Simulation summary

According to MS2, SrRuNiSi2 in I-4m2 has a N(E) within ~0.2 eV of E_F of 0.327 states/eV per atom.
At the r2SCAN+SOC level, BaCaGeBi in Pmmm (on the lattice of BaCaSnBi) shows a N(E) within ~0.2 eV of E_F of 0.516 states/eV per atom and a mean magnitude of the group velocity on the Fermi surface of 6.933 10⁵ m/s.
According to LDA (VWN), Y3AgAl5 in P-62m has a N(E) within ~0.2 eV of E_F of 0.390 states/eV per atom.
According to r²SCAN, Ge2Si5C in Cmm2 has a N(E) within ~0.2 eV of E_F of 0.048 states/eV per atom.